Crystal  Space group  System  Theory  Remark  Result
interfacial W at coincident Mo(110)/Ru(0001)  -  one impurity atom per 1.05 nm², near-coincidence match of 15:16 surface cells, in-plane rotation 24.7°, misfit accommodated by straining the ruthenium 3% and 0.9%  r²SCAN  not checked against measurements; an idealized interface, with no sites tried inside the Ru  free-surface segregation energy from a substitutional site in bulk Mo (negative if bound) (solute on the Ru fracture surface) 1.48 eV
CsCl-type PdCa  Pm-3m  after r2SCAN structural relaxation  r²SCAN  -  product ρλ of resistivity and mean free path (constant mean free path) 17.1 ×10⁻¹⁶ Ω m²
amorphous SiO2 with 4.1 OH per 100 Å² of surface  -  reaction [C2H3O2]* + WCl5 → Cl* + [C2H3O2]WCl4 at a full inhibitor layer of acetic acid (bound by AcOH + OH* → C2H3O2* + H2O; 3.4 per nm²), less one molecule per cell,, 1.45 nm² supercell  optB88-vdW//r²SCAN+rVV10  not checked against measurements; one patch of a glass that a learned potential made; the slab has a lower form  reaction energy (from the separated reactants to the adsorbed products) -1.08 eV; reaction energy (from the separated reactants to the separated products) -0.09 eV
amorphous InGaZnO4  -  O atom (neighbours Ga at 1.82 Å (which has 4 O), Zn at 1.91 Å (4 O), In at 2.27 Å (6 O); 1.47 Å from the defect) at an O vacancy (charge +2; the missing O was bonded to 1 In and 2 Ga; nearest metals Ga at 1.9 Å, Ga at 2.2 Å, In at 2.3 Å, Zn at 2.8 Å and Zn at 2.9 Å)  LAK ΔSCF on r²SCAN geometries  not checked against measurements; a learned potential made the glass; without the cell's charged background, about 0.2 eV higher per unit of positive charge  core-level O 1s binding-energy shift (relative to its element's mean in the defect-free film) 0.42 eV